[DFT-HSE06] ZB GaAs, W at an interstitial site, charge +1, spin 1/2, about C3v symmetry, nucleus: As with 4 Ga at 2.48 to 2.59 Å and 1 W at 2.78 Å, 2.78 Å from the atom with the most spin, mean of 3 alike (remark: the isotropic part lacks core polarization; in a test radical the isotropic part was over 25% off the all-electron value): principal ⁷⁵As hyperfine value (smallest in size) = -11.9 MHz, principal ⁷⁵As hyperfine value (middle in size) = -20.2 MHz, principal ⁷⁵As hyperfine value (largest in size) = 46.4 MHz